Simulation summary

dissociation step *CCC → *C2 + *C on the (110) facet of CoAl terminated by both Al and Co
functional: harmonic transition-state theory on r2SCAN+rVV10//rev-vdW-DF2
remark: the same calculation in rev-vdW-DF2 missed its lab check on barriers; the energy of spin polarization is rev-vdW-DF2's; the program warned about an electronic state; the slab's lower magnetic state isn't used
log10(k1/s⁻¹), forward step, T = 200 °C: 0.7
log10(k1/s⁻¹), forward step, T = 300 °C: 2.8
log10(k1/s⁻¹), forward step, T = 400 °C: 4.3

an O vacancy with added 2 F near the interface of amorphous Al2O3 on amorphous In3GaZn2O8, 5.2 Å into the amorphous Al2O3 from interface 1
functional: HISS
remark: one site in one model; a nearby site is lower; a lower state of another sort isn't counted; a lower structure may be missing; not checked against measurements
passivation energy gain relative to 2 free F atoms (positive = bound), for the Fermi level at EV in a-In3GaZn2O8: 3.99 eV
EB (positive = exothermic binding) from 2 atomic F, midgap EF in a-In3GaZn2O8: 7.17 eV
binding energy against dissociation into 2 free F atoms (positive = bound), at EF = EC of amorphous In3GaZn2O8: 10.36 eV

monoclinic ZrO2 in P21/c, Ge on Zr's site next to interstitial O, charge 0, on the O site with 4 Zr at 2.15 to 2.27 Å, atom: Zr with 8 O at 2.03 to 2.66 Å, 2.7 Å from the defect
functional: r2SCAN meta-GGA
ground-state Bader charge of Zr: 2.66 e
change in Zr Bader charge relative to the perfect crystal: -0.01 e

bare a-InGaZnO4 surface, surface O atom (bonded to Ga, and to C of the adsorbate; 0.4 Å above the adsorbate-free surface's top heavy atom) beside intact adsorbed W(CO)6, coverage 0.86 × 10¹⁴ cm⁻²
functional: HSE06 ΔSCF on r2SCAN+rVV10 geometries
remark: its lab check passed, but had no case like this; one small patch, and a learned potential made the glass; a bond of the surface opens
O 1s XPS peak position on a binding-energy scale zeroed at the adsorbate-free surface's vacuum level and calibrated with one measured line: 537.80 eV
XPS chemical shift of O 1s from the substrate component: 1.76 eV

*NHNH → *NHN + *H over Ru(10-11)
functional: harmonic transition-state theory on RPBE//rev-vdW-DF2
log10(k1/s⁻¹), forward step, T = 200 °C: 4.3
log10(k1/s⁻¹), forward step, T = 300 °C: 5.9
log10(k1/s⁻¹), forward step, T = 400 °C: 7.0
lg(k_rev/s⁻¹) at 300 °C, site-normalised, unit coverages: 3.7
log10 of the reactive sticking probability at 300 °C: 0.0

fluorinated m-HfO2(-111), F areal density 18.3 × 10¹⁴ cm⁻², etch step *HfF4 + *O + HF(g) + H2O(g) → *HfF4-F + *O-H + H2O(g) (HF splitting its H-F bond over HfF4 and O, with H2O as the proton's relay), initial first coordination shell of one Hf: O at 1.96, 1.98, 2.22 Å and F at 2.01, 2.05, 2.14, 2.34 Å, in-plane cell area 1.31 nm²
functional: r2SCAN+rVV10
remark: other bonds change too; the surface is metastable, as it has a lower form
zero-point vibrational energy correction to the overall reaction energy, separated reactants to separated products: 0.11 eV

SiMe3F adsorbed on a free monolayer of MoS2, undissociated, 0.72 molecules/nm²
functional: rev-vdW-DF2//r2SCAN+rVV10
remark: not checked against measurements
electronic adsorption energy ΔE_ads, exothermic negative: -0.32 eV

bare (100) face of TiN, reaction [C5H9O2]* + MoCl5 → Cl* + [C5H9O2]MoCl4* at a full inhibitor layer of pivalic acid (bound by tBuCOOH → C5H9O2* + ½ H2; 3.9 per nm²), less one molecule per cell,, 1.78 nm² surface unit cell
functional: r2SCAN+rVV10
remark: not checked against measurements; from a constrained structure, not a true saddle
ΔETS (vs. separated reactants): 0.68 eV

2H-tungsten disulfide, Mn-for-W substitution (MnW)
functional: DD-RSH-CAM
remark: a charge may not be stable; this method missed its lab check
lowest stable charge state q: -2 e

indium gallium oxide (amorphous, 1 In per 5 Ga), O atom (bonded to 1 In and 2 Ga; 3.73 Å from the defect) at interstitial H (charge +1; as a hydroxyl; nearest metals Ga at 2.3 Å, Ga at 2.6 Å, Ga at 2.6 Å, Ga at 2.7 Å and Ga at 2.9 Å)
functional: HSE06 on r2SCAN geometries
remark: such values missed their lab check; a learned potential made the glass
C_Q(¹⁷O): 4.85 MHz

cyclo-C(CH2CH3)CH2CH2CHCH adsorbed on the Al/Ni-terminated NiAl(110) surface
functional: rev-vdW-DF2
minimum adsorbate–surface C–Al distance: 2.11 angstrom
largest C-C bond length inside the adsorbate: 1.54 angstrom

loss of one H atom from adsorbed CH2NH2 to the surface, forming CHNH2* and H*, on Si-terminated TaSi2(10-12)
functional: r2SCAN+rVV10//rev-vdW-DF2
remark: the same calculation in rev-vdW-DF2 missed its lab check
energy barrier for the surface reaction from the adsorbed initial state: 1.28 eV

gaseous Sn(OtBu)3, name: tris(tert-butoxo)tin
functional: binary-encounter-Bethe (BEB) theory on Hartree-Fock orbitals with an ωB97M-V threshold
remark: not checked against measurements
maximum total ionisation cross section by electron impact: 38.5 Å²
electron impact energy at maximum σ_ion: 79 eV

Rh in Fm-3m
functional: DFT (PBEsol)
cohesive energy per atom: 6.68 eV atom⁻¹
experiment: cohesive energy = 138 kcal/mol (heat of atomization)

β-Si3N4(0001) with 6.0 OH and 6.0 NH per nm²
functional: HSE06//r2SCAN+rVV10
remark: the surface is metastable, as it has a lower form; a thin slab's edges, which may be those of its other face
valence band maximum relative to vacuum: -7.24 eV

Zn and Hf co-doped wurtzite AlN (8.33% and 8.33% of cation sites, respectively), (0001) film, +1% epitaxial strain, one Al40Zn4Hf4N48 SQS supercell
functional: DFT-LDA
remark: not checked against measurements
cell length a: 3.175 angstrom
c-axis length: 4.930 angstrom

an isolated pair of neutral H and Lu atoms, lowest electronic state found
functional: scalar-relativistic r2SCAN
energy of the next electron configuration found above the lowest at 0.3 Å separation: 0.13 eV
energy of the next electron configuration found above the lowest at 0.35 Å separation: 0.18 eV
energy of the next electron configuration found above the lowest at 0.4 Å separation: 0.25 eV
energy of the next electron configuration found above the lowest at 0.45 Å separation: 0.29 eV
energy of the next electron configuration found above the lowest at 0.5 Å separation: 0.04 eV
energy of the next electron configuration found above the lowest at 0.6 Å separation: 0.54 eV

gas-phase reaction Al(NH2)2(NMe2) → Al(NH2)2 + NMe2
functional: PBE0-D3(BJ)
Al-N bond length to the leaving ligand in the reactant: 1.775 angstrom
total Wiberg-Mayer bond order to the leaving ligand: 0.83
inverse compliance constant of the breaking bond: 381 N/m
total Bader charge of the departing ligand in the reactant complex: -0.81 e
bond snapping energy (electronic, unrelaxed fragments): 378 kJ mol⁻¹

isolated neutral Cd–La atom pair, b = 0 trajectory on the lowest electronic state found, as a function of relative translational energy
functional: scalar-relativistic LDA
remark: not checked against measurements
closest-approach distance at 1 eV: 2.317 angstrom
closest-approach distance at 3 eV: 2.131 angstrom
closest-approach distance at 10 eV: 1.846 angstrom
closest-approach distance at 30 eV: 1.550 angstrom
closest-approach distance at 100 eV: 1.236 angstrom
closest-approach distance at 300 eV: 0.985 angstrom

tetragonal P4mm BaTiO3(001) ferroelectric capacitor with Rh(001) electrodes under short-circuit boundary conditions, 17 cation planes thick, ending in BaO, fcc Rh strained to fit the film, abrupt single-domain model
functional: PBEsol on r2SCAN+rVV10 geometries
remark: the same calculation in r2SCAN+rVV10 missed its lab check; a band edge may be pinned at the Fermi level; includes any change in the interface's bonding
electron barrier with polarization pointing away from the electrode minus that with it pointing toward the electrode: -0.35 eV

reaction AsOBr2(g) + e⁻ → AsOBr⁺(g) + Br⁻(g) + e⁻
functional: PBE0-D3(BJ)//ωB97X-D3(BJ)
remark: not checked against measurements
thermochemical reaction threshold ΔE(0 K): 8.10 eV

the reaction MoO(NH)Cl2* → MoONCl2* + H* on Mo/N-terminated β-Mo2N(001)
functional: harmonic transition-state theory on optB88-vdW//rev-vdW-DF2
remark: the same calculation in rev-vdW-DF2 missed its lab check on barriers
log10(k1/s⁻¹), forward step, T = 200 °C: 1.5
log10(k1/s⁻¹), forward step, T = 300 °C: 3.5
log10(k1/s⁻¹), forward step, T = 400 °C: 5.0
lg(k_rev/s⁻¹) at 300 °C, site-normalised, unit coverages: 3.4

gas-phase dissociative ionization e⁻ + NEt2 → NEt + C2H5⁺ + 2 e⁻, parent molecule: diethylaminyl radical
functional: CCSD(T)//ωB97X-D3(BJ)
remark: not checked against measurements
thermochemical reaction threshold ΔE(0 K): 11.21 eV

the gas-phase reaction Ga(triaz)3 → Ga(triaz)2 + triaz, triaz: 1,3-diisopropyltriazenido
functional: PBE0-D3(BJ)
shortest Ga–N bond distance to the departing ligand in the reactant: 2.073 angstrom
longest Ga-N contact to the leaving ligand before dissociation, in the reactant: 2.079 angstrom
total Wiberg-Mayer bond order to the leaving ligand: 0.96
total Bader charge of the departing ligand in the reactant complex: -0.61 e
bond snapping energy (electronic, unrelaxed fragments): 400 kJ mol⁻¹